Simulation summary

crystal & space group & method & result \\
\hline
alpha-PbO2-type GeO$_{2}$ & - & HSE & lowest zone-center optical phonon frequency (negative if imaginary) 200.5 cm⁻¹ \\
Lu$_{2}$O$_{2}$Sb & No. 139 & MACE-MPA-0 (machine-learned potential) & lowest zone-center optical phonon frequency (negative if imaginary) 32.76 cm⁻¹ \\
hcp Au & No. 194 & BLYP & lowest zone-center optical phonon frequency (negative if imaginary) 17.84 cm⁻¹ \\
CdIn$_{4}$MgO$_{8}$ & No. 216 & GGA-PBEsol & lowest zone-center optical phonon frequency (negative if imaginary) 81.29 cm⁻¹; relative permittivity ε$_{r}$ (electronic contribution, averaged over directions) 4.513; lattice thermal conductivity at 300 K, averaged over x, y and z 13.27 W m⁻¹ K⁻¹; Tr(κ$_{L}$)/3 at 300 K with zero isotopic mass variance 13.36 W m⁻¹ K⁻¹; n$_{∞}$ (orientational average) 2.124; optical anisotropy Δn (n$_{e}$ − n$_{o}$) 0.000 \\
BiMgRb & No. 129 & r²SCAN & lowest zone-center optical phonon frequency (negative if imaginary) 52.98 cm⁻¹ \\
ordered AlP$_{0.5}$As$_{0.5}$ & No. 166 & GGA-PBEsol & lowest zone-center optical phonon frequency (negative if imaginary) 46.10 cm⁻¹ \\
ordered Cs$_{0.6}$Li$_{0.4}$I & No. 44 & GGA-PBEsol & lowest zone-center optical phonon frequency (negative if imaginary) 26.19 cm⁻¹; relative permittivity ε$_{r}$ (electronic contribution, averaged over directions) 3.481; n$_{∞}$ (orientational average) 1.866 \\
Hg$_{2}$I$_{6}$LiNa & No. 8 & r²SCAN & lowest zone-center optical phonon frequency (negative if imaginary) 11.68 cm⁻¹; relative permittivity ε$_{r}$ (electronic contribution, averaged over directions) 4.488; n$_{∞}$ (orientational average) 2.118 \\